monoclinic NbZr$_5$B$_3$C$_2$ (space group C2/m) was studied in r²SCAN+SOC (remark: doubtful: it includes the strain energy of another functional's geometry), where its energy of mixing from Zr5NbC5 and Zr5NbB5 in the C2/m structure equals -35.58 meV/atom.